First-principles data

At the PBEsol level, Ir3TiO8 in Cmmm, no. 65 shows a formation energy of -1.42 eV per atom.
According to LAK, ordered Mg0.5Zn0.5O in R-3m, no. 166 (remark: doubtful: it includes the strain energy of another functional's geometry) has a formation energy of -2.33 eV per atom.
According to PBEsol, GaSr6N5 in P63/mcm, no. 193 has a calculated E_gap of 0.24 eV.
According to PET-OMAD-S+D3(BJ) (machine-learned potential), Zn3CdSe3Te in Pmm2, no. 25 (+5.4% shear, axes [010] and [100]) has a strain energy of 3.027 meV/atom and a shear stress of 0.733 GPa.
According to r2SCAN, BeCd2MgS4 in P3m1, no. 156 has a ρ_calc of 3.652 g/cm3, a mean nearest-neighbour (NN) spacing of 2.357 angstrom, a lattice parameter a of 3.934 angstrom, a unit-cell parameter c of 13.11 angstrom and an average of the 4 shortest interatomic distances from the Be site of 2.282 angstrom.
At the PBE level, Li2TaNbO6 in P4/m (at 2 GPa) shows a cell volume per atom of 11.4 Å^3/atom.
At the GFN1-xTB (tight binding) level, SnPb6Se7 in I4/mmm, no. 139 (+2% uniaxial strain parallel to [001]) shows a strain energy of 7.467 meV/atom and a uniaxial tensile stress (negative in compression) of 4.157 GPa.
According to PET-OMat-S (machine-learned potential), NbTaC in P-3m1, no. 164 (biaxially strained by +1.5% in the (11-20) plane) has a strain energy of 9.061 meV/atom and an average in-plane stress (tensile positive) of 6.599 GPa.
At the PBEsol level, Cd2CaP2 in P-3m1, no. 164 (biaxially strained by +1% in the (0001) plane) shows a harmonic average of the effective mass of holes over crystal directions of 0.170 m_0, a strain energy of 1.701 meV/atom and an average in-plane stress (tensile positive) of 1.420 GPa.
According to rev-vdW-DF2, TaAlCa2O6 in P4/mmm, no. 123 (remark: doubtful: it includes the strain energy of another functional's geometry) has a formation energy of -3.24 eV per atom.
At the PET-OMat-S (machine-learned potential) level, Ti2PbBaO6 in Amm2, no. 38 shows a cell volume per atom of 13.3 Å^3/atom.
According to LDA, BiPF10 in P-1, no. 2 has a calculated direct gap E_g,dir of 1.721 eV.
According to PBEsol, a sheet of GeSb2STe3 (+3% uniaxial strain in its plane, at right angles to a shortest lattice vector, other dimensions held) (remark: doubtful) has an E_vac − E_CBM of 4.75 eV.
At the PET-OMat-S (machine-learned potential) level, ZnScSi in P-6m2, no. 187 shows a G_H of 44.82 GPa, an E_VRH of 112.2 GPa, an elastic stiffness constant C11 of 200.0 GPa, an elastic stiffness constant C12 of 64.21 GPa, an elastic stiffness constant C13 of 69.40 GPa and an elastic stiffness constant C33 of 57.69 GPa.
According to LAK, RbMgF3 in Pm-3m has a cell volume per atom of 13.3 Å^3/atom.
According to PBEsol, AlB5N4As2 in Cm, no. 8 has a mean first-shell distance ⟨R⟩ for the As site of 2.002 angstrom.